Q: What does MACE-MPA-0 (machine-learned potential) give for Pd<sub>6</sub>AuAl<sub>2</sub> (space group Fmmm, No. 69)?
A: The modulus of rigidity (Hill average) is 42.83 GPa, the E<sub>Hill</sub> is 117.1 GPa, the ν<sub>VRH</sub> is 0.367, the polycrystalline P-wave velocity is 4.363 km s⁻¹, the polycrystalline shear wave velocity is 2.000 km s⁻¹ and the elastic-constant Debye temperature T<sub>D</sub> is 270.1 K.